Calculated properties

russellite Bi<sub>2</sub>O<sub>6</sub>W
functional: DFT-r2SCAN
lowest principal piezoelectric d coefficient (E ∥ polar axis): -3.1 pC/N
highest piezoelectric coupling k² for thickness-shear vibration: 42.9 %
largest transverse piezoelectric stress coefficient e<sub>31</sub>,f of a film clamped in plane: 2.44 C/m²
maximum energy harvesting figure of merit e<sub>31</sub>,f²/ε: 15.0 GPa